Calculated properties

| Crystal | Space group | Functional | Volume [Å^3/atom] |
|---|---|---|---|
| La₂LuO₄Te₂Y | Amm2 | HSE06 | 20.4 |